Computed values

## monoclinic W3MoS8 (#8), 2D form, 2 layers
PBE+D3(BJ) results
average nearest-neighbor distance ⟨d_NN⟩: 2.406 angstrom
height difference Δz between the highest and lowest atoms: 9.202 angstrom
average layer spacing d_avg: 6.056 angstrom

## rhombohedral Bi (R-3m), (11-20) surface, 11.5 Å film
GGA-PBE results
average nearest-neighbor distance ⟨d_NN⟩: 2.999 angstrom
height difference between the highest and lowest nuclei in the film: 8.803 angstrom
minimum atomic pair distance r_min: 2.922 angstrom

## Ruddlesden-Popper Ba2ZrO4, (001) slab, 13.4 Å film
GGA-PBEsol results
average nearest-neighbor distance ⟨d_NN⟩: 2.268 angstrom
height difference between the highest and lowest nuclei in the film: 10.86 angstrom
minimum atomic pair distance r_min: 2.058 angstrom

## monoclinic Mo2S3Te (#8), 2D form, 1 layer
r²SCAN+D3(BJ) results
average nearest-neighbor distance ⟨d_NN⟩: 2.448 angstrom
height difference Δz between the highest and lowest atoms: 3.995 angstrom
lattice constant a: 3.260 angstrom
lattice constant b: 11.20 angstrom